Calculated properties

We ran r2SCAN+rVV10 on CaPtSr2 (space group Cmcm, no. 63) and found that its strontium 4d density of states at the Fermi energy per eV per strontium atom is 0.46, its calcium 3d density of states at the Fermi energy per eV per calcium atom is 0.27 and its platinum 5d density of states at the Fermi energy per eV per platinum atom is 0.057.
We ran r²SCAN on MgRh5Ti4 (space group P4/mmm, no. 123) and found that its Vzz at the Mg nucleus is -0.09 ×10²¹ V/m², its EFG asymmetry parameter η at the Mg site is 0.00, its magnitude of e²qQ/h at the Mg site is 0.447 MHz and its highest ν_NQR(Mg) is 0.134 MHz.